Computed values

compound & space group & theory & remark & elastic constant C$_{44}$ [GPa] & Poisson's ratio (Voigt–Reuss–Hill average) & polycrystalline longitudinal elastic wave velocity v$_{l}$ [km/s] & S-wave velocity of the polycrystalline material [km/s] & θ$_{D}$ from elastic constants [K] \\
\hline
TiCo$_{3}$Al$_{2}$ & P4/mmm & DFT-r2SCAN & doubtful & 125.2 & 0.255 & 7.019 & 4.026 & 581.7 \\